Calculated properties

## Ge3 Ir4 La2 Ti1 (P4̄m2, #115), neutral interstitial iridium (Irᵢ), cell size N_atoms = 30
HSE06 results
density of states within about 0.4 eV of the Fermi level: 0.396 states/eV per atom

## Al2 Ba1 Mg6 (P4/mmm, #123), cadmium-on-magnesium substitution (CdMg) (12-fold site), 1 in every 48 substituted
HSE06 results
density of states within about 0.4 eV of the Fermi level: 0.370 states/eV per atom

## La8Ge5As (I-4), neutral Ge vacancy (site 1 of 2), 28-atom cell
PBEsol results
density of states within about 0.4 eV of the Fermi level: 0.816 states/eV per atom

## Ni3 Ti1 (P6₃/mmc, #194)
PBEsol results
density of states within about 0.4 eV of the Fermi level: 0.416 states/eV per atom
energy of mixing from Ti and Ni in the P63/mmc structure: -519.7 meV/atom

## Ti4AlSiC2 (P-6m2), neutral Ti vacancy (site 1 of 2), 32-atom cell
PBEsol results
density of states within about 0.4 eV of the Fermi level: 0.427 states/eV per atom

## Hf3 Se4 Te2 (P3m1, #156), neutral selenium vacancy (VSe) (site 1 of 4), cell size N_atoms = 36
TM results
density of states within about 0.4 eV of the Fermi level: 0.310 states/eV per atom

## Co1 In1 Sn1 (P4/mbm, #127)
r2SCAN results
density of states within about 0.4 eV of the Fermi level: 0.633 states/eV per atom

## Ba3 O7 Ru2 (I4/mmm, #139)
r2SCAN+D3(BJ) results
density of states within about 0.4 eV of the Fermi level: 0.275 states/eV per atom
spin polarisation near the Fermi level: -71.24 %
largest spin moment on one atom: 1.317 μB

## Nb5 Se4 (I4/m, #87), lithium-on-niobium substitution (LiNb) (7-fold site), 1 in every 15 substituted
optB88-vdW results
density of states within about 0.4 eV of the Fermi level: 0.479 states/eV per atom

## SrCu12 (C2/m), neutral Cu vacancy (12-fold site), 26-atom cell
HSE06 results
density of states within about 0.4 eV of the Fermi level: 0.257 states/eV per atom

## Co3 Mo2 Ni1 Si6 (Pm, #6)
PBEsol results
density of states within about 0.4 eV of the Fermi level: 0.448 states/eV per atom
energy of mixing from MoNi2Si3 and MoCo2Si3 in the R3m structure: 7.830 meV/atom

## Ti3VC2N2 (Cm)
PBEsol results
density of states within about 0.4 eV of the Fermi level: 0.403 states/eV per atom